HSE06 predicts that an Al atom (bonded to 4 O at 1.79 to 1.91 Å and 1 Cl at 2.32 Å; bonded to the added Cl; 2.1 Å into the amorphous Al2O3 from the interface) at an As dangling bond (backed by two Ga) with added Cl (charge 0; 0.5 Å into the GaAs from the interface) in a stack of Al2O3/As-terminated GaAs(001) (remark: one small model of the interface; the passivant doesn't stay bonded at the defect; the defect has rebonded away from its first site) has an Al IAO charge (ground state) of 1.21 e.

HSE06 predicts that an Al atom (bonded to 1 H at 1.67 Å and 4 O at 1.82 to 1.93 Å; bonded to the added H; 2.0 Å into the amorphous Al2O3 from the interface at the Ga face (0001) of GaN) at an O vacancy with added 2 H (charge 0; 0.7 Å into the amorphous Al2O3 from the interface at the Ga face (0001) of GaN) in a stack of Al2O3/GaN(0001) stack (remark: one small model of the interface; the glass has partly ordered) has an Al IAO charge (ground state) of 1.19 e.